{"formula": "the aqueous cleavage of the Si-N bond of Si(OH)3-NH2 (a cluster model of silicon nitride) by water (helped by NH3)", "case": "3 further explicit waters, etchant at 1 mol/L, associative path", "xc": "LC-ωPBE-D3(BJ)/SMD//B3LYP-D4", "remark": "this method missed its lab check; ωB97M-V's Si-N barriers are far below those from measured etch rates", "Gibbs energy of activation at 25 °C taken as the largest increase from the reactants or any preceding minimum [kJ/mol]": 43.2, "log10 of the Eyring rate constant per bond (s⁻¹) at 25 °C and 1 M etchant": 5.2}
{"formula": "aqueous silicon–oxygen bond hydrolysis facilitated by 1,2-diaminoethane in the Si(CH3)3–OSiH3 cluster representing a low-κ organosilicate", "case": "3 further explicit waters, etchant at 1 mol/L, associative path", "xc": "ωB97M-V/SMD//B3LYP-D4", "remark": "this method missed its lab check", "Gibbs energy of activation at 25 °C taken as the largest increase from the reactants or any preceding minimum [kJ/mol]": 87.1, "log10 of the Eyring rate constant per bond (s⁻¹) at 25 °C and 1 M etchant": -2.5, "log k2 (Eyring, per bond, k2 in M⁻¹ s⁻¹, 25 °C, infinite dilution)": -2.5}
{"formula": "aqueous oxidation of the Si-Si bond of SiH-Si under the dimer of a nine-atom cage cut from Si(100) and capped with H (a cluster model of silicon) by HO2⁻", "case": "3 further explicit waters, etchant at 1 mol/L, multistep oxidation", "xc": "ωB97M-V/C-PCM//B3LYP-D4", "remark": "this method missed its lab check", "Gibbs energy of activation at 25 °C taken as the largest increase from the reactants or any preceding minimum [kJ/mol]": 40.6, "log10 of the Eyring rate constant per bond (s⁻¹) at 25 °C and 1 M etchant": 5.7}
{"formula": "aqueous cleavage of the Sn-O bond of Sn(CH3)(OH)2-OSn(OH)2CH3 (a cluster model of a tin-oxo resist) by OH⁻", "case": "3 further explicit waters, etchant at 1 mol/L, hydrolysis", "xc": "PBE0-D3(BJ)/SMD//B3LYP-D4", "remark": "this method missed its lab check; rough, as its top isn't a saddle; the metal has fewer neighbors than in many solids, so may react far more easily than its film; the metal may hold too few waters; ωB97M-V's barriers on metals are below measured ones; forms with a further bridge, which can be much lower, were left out", "Gibbs energy of activation at 25 °C taken as the largest increase from the reactants or any preceding minimum [kJ/mol]": 27.2, "log10 of the Eyring rate constant per bond (s⁻¹) at 25 °C and 1 M etchant": 8.0}
{"formula": "F⁻-mediated splitting of Si(GeH3)2F-GeH3 (SiGe model cluster) at its Si–Ge bond under aqueous conditions", "case": "3 further explicit waters, etchant at 1 mol/L, an alternative to the lowest path found, associative path", "xc": "LC-ωPBE-D3(BJ)/SMD//B3LYP-D4", "remark": "this method missed its lab check; rough, as a constrained structure stands in for a saddle; ωB97M-V's barriers for Ge and SiGe are far above those from measured etch rates", "Gibbs energy of activation at 25 °C taken as the largest increase from the reactants or any preceding minimum [kJ/mol]": 77.2}
{"formula": "Si-N cleavage reaction in silicon nitride wet etching by aqueous HF2⁻ (model cluster Si(NH2)(OH)2-NH2)", "case": "3 further explicit waters, etchant at 1 mol/L, an alternative to the lowest path found, associative path", "xc": "LC-ωPBE-D3(BJ)/SMD//B3LYP-D4", "remark": "this method missed its lab check; ωB97M-V's Si-N barriers are far below those from measured etch rates", "Gibbs energy of activation at 25 °C taken as the largest increase from the reactants or any preceding minimum [kJ/mol]": 45.7}
{"formula": "OH⁻ attack on Si(OSiH3)2(SiH3)–H (molecular model of native silicon oxide) in water with rupture of the Si–H bond", "case": "3 further explicit waters, etchant at 1 mol/L, associative path", "xc": "ωB97M-V/C-PCM//B3LYP-D4", "remark": "this method missed its lab check", "Gibbs energy of activation at 25 °C taken as the largest increase from the reactants or any preceding minimum [kJ/mol]": 42.7, "log10 of the Eyring rate constant per bond (s⁻¹) at 25 °C and 1 M etchant": 5.3}
{"formula": "aqueous-phase reaction Si(GeH3)2(OH)-SiH3 + H2O (Si–Si cleavage, SiGe cluster model)", "case": "3 further explicit waters, in pure water, an alternative to the lowest path found, associative path", "xc": "r²SCAN-D4/SMD//B3LYP-D4", "remark": "this method missed its lab check", "Gibbs energy of activation at 25 °C taken as the largest increase from the reactants or any preceding minimum [kJ/mol]": 109.9}
{"formula": "attack of HCl in water that splits the Ga–N bond of [Ga(OH)3–NH2]⁻ (an anionic cluster modeling GaN in an alkaline environment)", "case": "3 further explicit waters, etchant at 1 mol/L, its parts already together, a path on which the metal first binds the new group", "xc": "PBE0-D3(BJ)/SMD//B3LYP-D4", "remark": "this method missed its lab check; the metal has fewer neighbors than in many solids, so may react far more easily than its film; the metal may hold too few waters; ωB97M-V's barriers on metals are below measured ones", "Gibbs energy of activation at 25 °C taken as the largest increase from the reactants or any preceding minimum [kJ/mol]": 36.9, "log10 of the per-bond transition state theory rate in s⁻¹ at 25 °C with 1 M preformed etchant complex": 6.3}
{"formula": "aqueous Ge(SiH3)(OH)2-SiH3 + HF2⁻ reaction (Ge–Si cleavage, SiGe cluster model)", "case": "4 further explicit waters, etchant at 1 mol/L, direct path with no adduct", "xc": "LC-ωPBE-D3(BJ)/SMD//B3LYP-D4", "remark": "this method missed its lab check; ωB97M-V's barriers for Ge and SiGe are far above those from measured etch rates", "Gibbs energy of activation at 25 °C taken as the largest increase from the reactants or any preceding minimum [kJ/mol]": 148.5, "log10 of the Eyring rate constant per bond (s⁻¹) at 25 °C and 1 M etchant": -13.2}
{"formula": "oxidation of the In–P bond in the InP cluster model In(OH)2(H2O)-PH2 by H2O2 in aqueous solution", "case": "3 further explicit waters, etchant at 1 mol/L, multistep oxidation", "xc": "ωB97M-V/SMD//B3LYP-D4", "remark": "this method missed its lab check; probably too high, as this functional overestimates saddles with a long O-O bond; the metal has fewer neighbors than in many solids, so may react far more easily than its film; the metal may hold too few waters; ωB97M-V's barriers on metals are below measured ones", "Gibbs energy of activation at 25 °C taken as the largest increase from the reactants or any preceding minimum [kJ/mol]": 127.6, "log10 of the Eyring rate constant per bond (s⁻¹) at 25 °C and 1 M etchant": -9.6}
{"formula": "oxidation of the In–As bond in the InAs cluster model In(OH)2(H2O)-AsH2 by H2O2 in aqueous solution", "case": "3 further explicit waters, etchant at 1 mol/L, an alternative to the lowest path found, multistep oxidation", "xc": "PBE0-D3(BJ)/SMD//B3LYP-D4", "remark": "this method missed its lab check; the metal has fewer neighbors than in many solids, so may react far more easily than its film; the metal may hold too few waters; ωB97M-V's barriers on metals are below measured ones", "Gibbs energy of activation at 25 °C taken as the largest increase from the reactants or any preceding minimum [kJ/mol]": 109.2}
{"formula": "the aqueous cleavage of the Ge-Si bond of Ge(SiH3)(OH)2-SiH3 (a cluster model of SiGe) by HCl", "case": "3 further explicit waters, etchant at 1 mol/L, its parts already together, direct path with no adduct", "xc": "LC-ωPBE-D3(BJ)/SMD//B3LYP-D4", "remark": "this method missed its lab check; ωB97M-V's barriers for Ge and SiGe are far above those from measured etch rates", "ΔG‡ at 25 °C (maximum rise in G from the reactants or any prior on- or off-path minimum) [kJ/mol]": 157.9, "log10 of the per-bond transition state theory rate in s⁻¹ at 25 °C with 1 M preformed etchant complex": -14.9}
{"formula": "Si-N cleavage reaction in silicon nitride wet etching by aqueous OH⁻ (model cluster SiH(OH)2-NHSiH3)", "case": "3 further explicit waters, etchant at 1 mol/L, an alternative to the lowest path found, associative path", "xc": "DLPNO-CCSD(T)/CBS//B3LYP-D4 plus ωB97M-V/SMD solvation", "remark": "this method missed its lab check; ωB97M-V's Si-N barriers are far below those from measured etch rates", "Gibbs energy of activation at 25 °C taken as the largest increase from the reactants or any preceding minimum [kJ/mol]": 52.8}
{"formula": "reaction of H3PO4 with Ga(OH)2(H2O)–AsH2 (model compound for GaAs) that cleaves the Ga–As linkage in aqueous solution", "case": "3 further explicit waters, etchant at 1 mol/L, a path on which the metal first binds the new group", "xc": "PBE0-D3(BJ)/SMD//B3LYP-D4", "remark": "this method missed its lab check; the metal has fewer neighbors than in many solids, so may react far more easily than its film; the metal may hold too few waters; ωB97M-V's barriers on metals are below measured ones", "Gibbs energy of activation at 25 °C taken as the largest increase from the reactants or any preceding minimum [kJ/mol]": 61.7, "log10 of the Eyring rate constant per bond (s⁻¹) at 25 °C and 1 M etchant": 2.0}
{"formula": "the aqueous oxidation of the Si-Ge bond of Si(OSiH3)(GeH3)2-GeH3 (a cluster model of SiGe under its native oxide) by HO2⁻", "case": "3 further explicit waters, etchant at 1 mol/L, multistep oxidation", "xc": "ωB97M-V/C-PCM//B3LYP-D4", "remark": "this method missed its lab check; rough, as its top isn't a saddle; ωB97M-V's barriers for Ge and SiGe are far above those from measured etch rates", "Gibbs energy of activation at 25 °C taken as the largest increase from the reactants or any preceding minimum [kJ/mol]": 36.3, "log10 of the Eyring rate constant per bond (s⁻¹) at 25 °C and 1 M etchant": 6.4}
{"formula": "the aqueous cleavage of the Si-F bond of Si(SiH3)3-F (a cluster model of silicon after a halogen's etch) by water (helped by HF)", "case": "3 further explicit waters, etchant at 1 mol/L, an alternative to the lowest path found, direct path with no adduct", "xc": "LC-ωPBE-D3(BJ)/SMD//B3LYP-D4", "remark": "this method missed its lab check", "Gibbs energy of activation at 25 °C taken as the largest increase from the reactants or any preceding minimum [kJ/mol]": 72.2}
{"formula": "H3O⁺-mediated hydrolytic cleavage of the Si–Si bond in the silicon model cluster SiH(SiH3)(OH)-SiH3 in aqueous acid", "case": "3 further explicit waters, etchant at 1 mol/L, an alternative to the lowest path found, direct path with no adduct", "xc": "LC-ωPBE-D3(BJ)/SMD//B3LYP-D4", "remark": "this method missed its lab check; probably too high, as the hydronium must stay beside the bond", "Gibbs energy of activation at 25 °C taken as the largest increase from the reactants or any preceding minimum [kJ/mol]": 169.2}
{"formula": "Ge(GeH3)(OH)2-GeH3/H2O etch reaction (germanium cluster model, Ge-Ge bond breaking, H3PO4-assisted, aqueous)", "case": "3 further explicit waters, etchant at 1 mol/L, an alternative to the lowest path found, direct path with no adduct", "xc": "r²SCAN-D4/SMD//B3LYP-D4", "remark": "this method missed its lab check; ωB97M-V's barriers for Ge and SiGe are far above those from measured etch rates", "Gibbs energy of activation at 25 °C taken as the largest increase from the reactants or any preceding minimum [kJ/mol]": 129.3}
{"formula": "aqueous-phase hydrolysis of the Ga-P linkage by water in the Ga(OH)2(H2O)-PH2 cluster representing GaP", "case": "2 further explicit waters, in pure water, hydrolysis", "xc": "DLPNO-CCSD(T)/CBS//B3LYP-D4 plus ωB97M-V/SMD solvation", "remark": "this method missed its lab check; the metal has fewer neighbors than in many solids, so may react far more easily than its film; the metal may hold too few waters; ωB97M-V's barriers on metals are below measured ones", "Gibbs energy of activation at 25 °C taken as the largest increase from the reactants or any preceding minimum [kJ/mol]": 76.2, "lg(k/s⁻¹) per bond from Eyring theory in pure H2O at 25 °C": -0.6}
{"formula": "reaction in water in which HO2⁻ retains its O–O bond while cleaving the Al–O bond of an Al(OH)2(H2O)-OAl(OH)2(H2O) cluster used to model Al2O3", "case": "3 further explicit waters, etchant at 1 mol/L, a path on which the metal first binds the new group", "xc": "LC-ωPBE-D3(BJ)/SMD//B3LYP-D4", "remark": "this method missed its lab check; the metal has fewer neighbors than in many solids, so may react far more easily than its film; the metal may hold too few waters; ωB97M-V's barriers on metals are below measured ones; forms with a further bridge, which can be much lower, were left out", "Gibbs energy of activation at 25 °C taken as the largest increase from the reactants or any preceding minimum [kJ/mol]": 52.3, "log10 of the Eyring rate constant per bond (s⁻¹) at 25 °C and 1 M etchant": 3.6}
{"formula": "the aqueous cleavage of the Si-H bond of SiH(SiH3)2-H (a cluster model of silicon) by HCl", "case": "3 further explicit waters, etchant at 1 mol/L, its parts already together, direct path with no adduct", "xc": "ωB97M-V/SMD//B3LYP-D4", "remark": "this method missed its lab check", "Gibbs energy of activation at 25 °C taken as the largest increase from the reactants or any preceding minimum [kJ/mol]": 106.0, "log10 of the per-bond transition state theory rate in s⁻¹ at 25 °C with 1 M preformed etchant complex": -5.8}
{"formula": "breaking of the silicon-silicon bond in Si(OH)2F-SiH3 (a molecular model of silicon) by liquid water", "case": "3 further explicit waters, in pure water, associative path", "xc": "r²SCAN-D4/SMD//B3LYP-D4", "remark": "this method missed its lab check", "Gibbs energy of activation at 25 °C taken as the largest increase from the reactants or any preceding minimum [kJ/mol]": 76.4, "lg(k/s⁻¹) per bond from Eyring theory in pure H2O at 25 °C": -0.6}
{"formula": "the aqueous oxidation of the Si-H bond of SiH(GeH3)F-H (a cluster model of SiGe) by HO2⁻", "case": "3 further explicit waters, etchant at 1 mol/L, multistep oxidation", "xc": "LC-ωPBE-D3(BJ)/SMD//B3LYP-D4", "remark": "this method missed its lab check", "Gibbs energy of activation at 25 °C taken as the largest increase from the reactants or any preceding minimum [kJ/mol]": 92.0, "log10 of the Eyring rate constant per bond (s⁻¹) at 25 °C and 1 M etchant": -3.3}